Calculations on monoclinic ordered Ga0.8Al0.2As0.2P0.2Sb0.6 (space group Cm) (under uniaxial strain of +3% in the [001] direction) with PET-MAD-S 1.6+D3(BJ) (machine-learned potential) yield a strain energy of 7.587 meV per atom and an applied uniaxial stress (σ > 0 for tension) of 3.204 GPa.

Calculations on MoPt2-type VNi2 (under uniaxial strain of +2% in the [100] direction) with MEAM (force field) yield a strain energy of 2.865 meV per atom and an applied uniaxial stress (σ > 0 for tension) of 3.679 GPa.

With PET-MAD-S 1.6 (machine-learned potential), we obtain for orthorhombic RuCuAl4 (space group Cmmm) (+2% equibiaxial strain in (100)) a strain energy of 7.788 meV per atom and a mean in-plane normal stress in the tension-positive convention of 4.361 GPa.

With r2SCAN, we obtain for tetragonal ZrNbCN (space group P4mm) (under uniaxial strain of +1.5% in the [001] direction) (remark: doubtful) a strain energy of 4.433 meV per atom.

Calculations on beta-Ag2Te (space group P21/c) (+4.5% biaxial (001) strain at constant perpendicular cell length) with PET-OMat-S (machine-learned potential) yield a strain energy of 27.58 meV per atom and a mean in-plane normal stress in the tension-positive convention of 3.214 GPa.

With PET-OMat-S (machine-learned potential), we obtain for rhombohedral ordered Ba0.75Sr0.25Si2 (space group R32) (-0.8% equibiaxial strain in (11-20)) a strain energy of 1.021 meV per atom and a mean in-plane normal stress in the tension-positive convention of -0.809 GPa.

Calculations on monoclinic In4Al2P3Sb3 (space group Cm) (+3.6% [100] uniaxial strain, lateral dimensions fixed) with r2SCAN yield a strain energy of 10.96 meV per atom and an applied uniaxial stress (σ > 0 for tension) of 3.397 GPa.

Calculations on monoclinic ordered W0.75Mo0.25S0.75Se1.25 (space group Cm) (-0.8% equibiaxial strain in (100)) with GFN1-xTB (tight binding) yield a strain energy of 1.471 meV per atom and a mean in-plane normal stress in the tension-positive convention of -1.646 GPa.

Calculations on tetragonal ZrO2 (space group P42/nmc) (-2.4% equibiaxial strain in (001)) with CHGNet 0.3.0 (machine-learned potential) yield a strain energy of 17.60 meV per atom and a mean in-plane normal stress in the tension-positive convention of -10.45 GPa.

Calculations on rhombohedral Al2O3 (space group R3m) (under uniaxial strain of +1.2% in the [0001] direction) with rigid-ion Morse (force field) yield a strain energy of 1.199 meV per atom and an applied uniaxial stress (σ > 0 for tension) of 3.614 GPa.

Calculations on FeCoPtNi (space group Pmmm) (+0.8% uniaxial strain along [001]) with EAM (force field) yield a strain energy of 0.174 meV per atom and an applied uniaxial stress (σ > 0 for tension) of 0.603 GPa.

With PET-OMat-S (machine-learned potential), we obtain for Au3Cu3Sn2 (space group Amm2) (-4.5% uniaxial strain along [010]) a strain energy of 4.102 meV per atom and an applied uniaxial stress (σ > 0 for tension) of -1.236 GPa.

Calculations on wurtzite CdTe (under uniaxial strain of -0.5% in the [0001] direction) with PBE yield a strain energy of 0.188 meV per atom and an applied uniaxial stress (σ > 0 for tension) of -0.252 GPa.

Calculations on trigonal Ag2InSn (space group P3m1) (+1% equibiaxial strain in (0001)) with PBEsol yield a strain energy of 0.952 meV per atom and a mean in-plane normal stress in the tension-positive convention of 0.813 GPa.

With PET-OMat-S (machine-learned potential), we obtain for rhombohedral ordered Mg0.5Cd0.5Sn0.5Ge0.5O3 (space group R3) (+3% biaxial (0001) strain at constant perpendicular cell length) a strain energy of 24.35 meV per atom and a mean in-plane normal stress in the tension-positive convention of 10.61 GPa.

With SevenNet-l3i5 (machine-learned potential), we obtain for Hf2NbVN4 (space group C2/m) (+1.6% uniaxial strain along [010]) a strain energy of 2.061 meV per atom and an applied uniaxial stress (σ > 0 for tension) of 3.847 GPa.

With MACE-MPA-0+D3(BJ) (machine-learned potential), we obtain for rhombohedral TlInP2 (space group R3m) (+2% equibiaxial strain in (11-20)) a strain energy of 6.606 meV per atom and a mean in-plane normal stress in the tension-positive convention of 2.007 GPa.

Calculations on orthorhombic GeSi2O6 (space group C222) (-1% equibiaxial strain in (001)) with PET-OMat-S+D3(BJ) (machine-learned potential) yield a strain energy of 0.997 meV per atom and a mean in-plane normal stress in the tension-positive convention of -1.102 GPa.

With Stillinger-Weber (force field), we obtain for HgZnSe2 (space group P3m1) (+1.6% biaxial strain in the (10-10) plane, other dimensions held) a strain energy of 5.170 meV per atom and a mean in-plane normal stress in the tension-positive convention of 2.013 GPa.

Calculations on tetragonal LiMg6InO8 (space group P4/mmm) (+1.5% biaxial (110) strain at constant perpendicular cell length) with MACE-MPA-0 (machine-learned potential) yield a strain energy of 4.983 meV per atom and a mean in-plane normal stress in the tension-positive convention of 5.080 GPa.

Calculations on trigonal Ir2TlPb2 (space group P-3m1) (+2.4% [0001] uniaxial strain, lateral dimensions fixed) with PBE (remark: doubtful: it includes the strain energy of another functional's geometry) yield a strain energy of -22.48 meV per atom.

With r2SCAN, we obtain for Cd2SO (space group P4/mmm) (+1% biaxial strain in the (110) plane) a strain energy of 1.730 meV per atom and a mean in-plane normal stress in the tension-positive convention of 1.614 GPa.

With PBE+D3(BJ), we obtain for Hf2ZrSe6 (space group P-3m1) (+1.6% biaxial strain in the (0001) plane) a strain energy of 5.035 meV per atom and a mean in-plane normal stress in the tension-positive convention of 2.077 GPa.

Calculations on α-quartz SiO2 (space group P3121) (+2.25% biaxial (0001) strain at constant perpendicular cell length) with PBEsol yield a strain energy of 2.130 meV per atom and a mean in-plane normal stress in the tension-positive convention of 1.511 GPa.